Simulation summary

* silver bismuth antimonide (Ag2BiSb) in Pmma, (1+1) SL: PBEsol n(193 nm) 0.811, extinction coefficient κ (λ = 193 nm) 1.938
* PtAg3 in Pm-3m: PBEsol (remark: doubtful: two programs disagree under PBEsol) n(193 nm) 1.214
* BaAu2AlGa in Pmm2, 1 + 1 superlattice: OFR2 n(193 nm) 1.019, extinction coefficient κ (λ = 193 nm) 1.719
* silver antimonide (AgSb) in Pmma: rSCAN n(193 nm) 0.929, extinction coefficient κ (λ = 193 nm) 1.891